Computed values

Calculations on TaNbCo4 in F-43m with GGA-PBEsol (remark: doubtful) yield a magnetic moment of 0.09 μB per atom.
Calculations on B2 FeCo (+1% uniaxial strain parallel to [111]) with GGA-PBEsol yield a magnetic moment of 2.24 μB per atom. In experiments on unstrained FeCo (Pm-3m), the saturation moment per atom is 2.5 μB (0 K).
Calculations on FeSrF4 in No. 36 with r²SCAN yield a magnetic moment of 0.00 μB per atom.
Calculations on Cr2AlNbTe6 in R3 with GGA-PBEsol yield a magnetic moment of 0.42 μB per atom.
With GGA-PBEsol, we obtain for MoCr2N3 in No. 164 a magnetic moment of 0.81 μB per atom.
With GGA-PBEsol, we obtain for Ni3PtCo3Fe in No. 115 a magnetic moment of 1.24 μB per atom.
Calculations on NaBa3Ru2O9 in P63/mmc with GGA-PBE (remark: not the ground state) yield a magnetic moment of 0.33 μB per atom.
Calculations on Hg4Rh2LaGd in No. 63 with PBE+U yield a magnetic moment of 0.90 μB per atom.
Calculations on Mn2Cs3F9 in No. 194 with PBE+U yield a magnetic moment of 0.57 μB per atom.
Calculations on MnTi2Ca2O8 in No. 12 (-1% (001) biaxial strain) with r²SCAN yield a magnetic moment of 0.23 μB per atom.
With r²SCAN, we obtain for NaCo2BiO4 in P4/nmm a magnetic moment of 0.00 μB per atom.
With GGA-PBE, we obtain for Ni5Fe in No. 164 (+2.4% uniaxial strain parallel to [0001]) a magnetic moment of 0.95 μB per atom.
Calculations on Pt3Fe in No. 123 (+2.25% (001) biaxial strain) with GGA-PBEsol yield a magnetic moment of 0.00 μB per atom. Experimentally, unstrained Pt3Fe (disordered fcc, Fm-3m) has a saturation moment per atom of 1 μB (disordered by cold working, low temperature).
With r²SCAN, we obtain for Mn3CaO7 in No. 148 a magnetic moment of 0.82 μB per atom.
With vdW-DF-C09, we obtain for CdCl2-type nickelous chloride (-1% (0001) biaxial strain) a magnetic moment of 0.67 μB per atom.
Calculations on VMg2P2O9 in No. 108 with PBE+U yield a magnetic moment of 0.07 μB per atom.
Calculations on VMo2WS8 in No. 156 (+1.5% (0001) biaxial strain) with GGA-PBE yield a magnetic moment of 0.06 μB per atom.
Calculations on SRO327 in No. 139 with GGA-PBEsol yield a magnetic moment of 0.29 μB per atom.
With r²SCAN, we obtain for PdCo in No. 187 (+1.5% uniaxial deformation along [0001], cell otherwise fixed) a magnetic moment of 1.16 μB per atom. In experiments on unstrained PdCo (Fm-3m), the saturation moment per atom is 1.16 μB (extrapolated to 0 K and infinite field, magnetic induction).
Calculations on In2Ir4EuSi4 in No. 121 with PBE+U yield a magnetic moment of 0.00 μB per atom.
Calculations on Co2SrO3 in No. 65 (-1.6% (010) biaxial strain) with GGA-PBE yield a magnetic moment of 0.44 μB per atom.
Calculations on FeCuP in No. 189 (at p = 4 GPa) with vdW-DF yield a magnetic moment of 0.62 μB per atom.
Calculations on VMnP2 in No. 164 (in the unit cell of MnVAs2) with GGA-PBEsol yield a magnetic moment of 0.75 μB per atom.
Calculations on Ni2SbAsO6 in No. 63 with PBE+U yield a magnetic moment of 0.00 μB per atom.